Computed values

Compound; Symmetry; Case; Functional; Remark; Result
cubic GaSb; #216; interstitial hydrogen at a coherent (111) twin boundary, a rotation twin, charge +1; DFT-r2SCAN; -; "Bader charge of H at the lowest-energy site in the fault -0.38 e; nearest-neighbor distance of H at the most stable fault site 1.775 Å; Bader charge of H far from the fault -0.38 e; shortest interatomic distance to H at a site far from the fault 1.768 Å"
monoclinic InGaZnO4; #10; vacancy–hydrogen complex (V_{O}–H_{i}), Ga and Zn ordered in rows, charge +1, on the O site with 2 Ga at 1.88 to 2.15 Å and 2 Zn at 1.97 Å, atom: O with 2 Ga at 1.87 to 1.96 Å and 2 Zn at 2.05 to 2.20 Å, 2.6 Å from the defect; DFT-r2SCAN; -; "ground-state partial charge on oxygen from Bader analysis -1.29 e; Bader charge difference Δq of O (defective minus pristine crystal) 0.01 e"
gas-phase reaction TiCp(NMe2)3 + H2 → TiH(NMe2)3 + CpH; -; -; PBE0-D3(BJ); -; "absolute value of the TS imaginary frequency 1012 cm^-1; internuclear distance of the partially broken H-H bond in the activated complex 1.048 Å; interatomic distance between titanium and carbon in the transition state, for the bond that breaks 3.624 Å; TS C-H bond distance (bond being made) 1.371 Å; TS Ti-H bond distance (bond being made) 1.841 Å"
amorphous HfO2 between TiN(001) electrodes with 5.2 more O per nm²; -; "Hf atom (bonded to 7 O at 2.09 to 2.23 Å and 1 N at 2.66 Å; 2.6 Å into the amorphous HfO2 from the electrode's outer plane) in a stack"; DFT-r2SCAN; "one small model of the interface; the stack has a lower, rebuilt form"; "ground-state atoms-in-molecules (AIM) charge on Hf 2.69 e; number of screening electrons drawn onto the core-hole atom in states within roughly 1 eV of the Fermi energy 0.09"
gas-phase dissociative electron attachment e⁻ + Ga(acac)3 → Ga(acac)2⁻ (rearranged) + acac; -; acac: acetylacetonato; ωB97M-V//ωB97X-D3(BJ); not checked against measurements; thermochemical threshold at 0 K 2.30 eV
In-Ga-Zn oxide (amorphous, 1:1:2 metal atomic ratio); -; "O atom (neighbours Zn at 1.99 Å (which has 4 O), Ga at 2.00 Å (4 O), Zn at 2.09 Å (4 O), In at 2.17 Å (4 O); 2.26 Å from the defect) at an O vacancy (charge +1; the missing O was bonded to 2 In and 1 Ga; nearest metals Ga at 1.8 Å, In at 2.2 Å, In at 2.2 Å, Ga at 3.3 Å and Ga at 3.5 Å)"; DFT-r2SCAN; "a learned potential made the glass; it may ionize in a larger cell; this form is never the stable one in HSE06"; "local s spin magnetization inside the PAW sphere 0.009 electrons; p spin population ρp inside the atom's PAW sphere 0.047 electrons"
isolated neutral Co–La diatomic system; -; lowest electronic state found, positive if the La end is positive; scalar-relativistic r²SCAN; -; "dipole moment at a separation of 1.3 Å 3.73 D; dipole moment at a separation of 1.4 Å 3.35 D; dipole moment at a separation of 1.5 Å 3.09 D; dipole moment at a separation of 1.6 Å 3.09 D; dipole moment at a separation of 1.8 Å 3.56 D; dipole moment at a separation of 2 Å 4.14 D"
ZrCp(NMe2)3 adsorbed on α-cristobalite SiO2(101) with 4.9 single silanols per nm²; -; coverage 0.61 per nm², reacted: ZrC11H24N3 (with H from the surface, on O); ωB97M-V//r²SCAN+rVV10; "the same calculation in r2SCAN+rVV10 missed its lab check; other products may be lower"; ΔE_ads, reactive, from the gas phase (exothermic < 0) -2.45 eV
Ti-substituted Pca2₁ ZrO2, 6.25% of cation sites; -; (111) film at +2% biaxial strain, one quasi-random Zr30Ti2O64 cell, uniform polarization reversal with the polar and spacer layers swapping roles; DFT (LDA); not checked against measurements; "ferroelectric switching barrier 22.2 meV per formula unit; energy of the polarization-reversed state with respect to the starting state, for a fixed dopant arrangement 0.0 meV per formula unit; half the switched polarization along c 48.5 μC cm⁻²"
Cr_Hf point defect in suspended monolayer 1T-HfS2; -; -; rev-vdW-DF2; "a shallow level, mostly set by the cell's size; depends on the cell's size; one charge is never the lowest in HSE06 (negative U); such values missed their lab check"; "ε(0/-1) − Ev 0.22 eV; Ec − ε(0/-1) 1.01 eV; charge-state transition energy E(0/-1) on the absolute vacuum scale -6.30 eV"
SiO2 on the polar faces of 4H-SiC (model 3); -; "C dangling bond (backed by three Si) (charge -1; 0.7 Å into the 4H-SiC from the interface at the C face (000-1) of 4H-SiC; nearest its centre are C at 0.0 Å, Si at 1.8 Å and Si at 1.8 Å) in a stack"; PBEsol on HSE06 geometries; "atoms' shifts narrowly missed their lab check; one small model of the interface"; "initial-state C 1s binding energy shift due to the defect, for a single atom 0.0 Å from the defect centre -1.80 eV; mean initial-state Si 2p core-electron binding energy shift (ΔCEBE) induced by the defect on 3 atoms lying 1.8 Å from its centre -0.88 eV; defect-induced C 1s BE shift without final-state effects (mean of 5 atoms 3.1 Å from the defect center, lower signed value of the 2 site types there) -0.59 eV; defect-induced C 1s BE shift without final-state effects (mean of 4 atoms 3.1 Å from the defect center, higher signed value of the 2 site types there) -0.54 eV; initial-state O 1s binding energy shift due to the defect, for a single atom 3.4 Å from the defect centre -0.62 eV; initial-state Si 2p binding energy shift due to the defect, for a single atom 3.4 Å from the defect centre -0.55 eV"
clean monoclinic HfO2(001) substrate after H2O adsorption; -; coverage 0.95 per nm², intact; rev-vdW-DF2//r²SCAN+rVV10; "the surface is metastable, as it has a lower form; at best metastable, as a reacted form is lower in r2SCAN+rVV10"; adsorption energy, defined as E(adsorbate/surface) − E(surface) − E(free adsorbate) -1.41 eV